Calculated properties

rev-vdW-DF2//r²SCAN+rVV10 predicts that the reaction Ru(tmm)(CO)3 → RuC7H6O3* (in which the surface's O-H bond parts; Ru(tmm)(CO)3 = tricarbonyl(trimethylenemethane)ruthenium) at a full inhibitor layer of (dimethylamino)trimethylsilane (bound by SiMe3(NMe2) + H* → SiC3H9* + C2H7N; 3.1 per nm²), less one molecule per cell, on hydroxylated monoclinic HfO2(-111), with 2.3 terminal OH and 2.3 bridging OH per nm² (1.31 nm² cell) (remark: not checked against measurements; the reference layer relaxed to a lower form) has a transition-state energy (relative to the separated reactants) of 0.61 eV, an activation barrier (from the adsorbed state) of 0.91 eV, a shift of the transition-state energy by the inhibitor (inhibited less uninhibited surface, each at its best site) of 0.60 eV and a reaction energy (from the separated reactants to the adsorbed products) of -0.13 eV.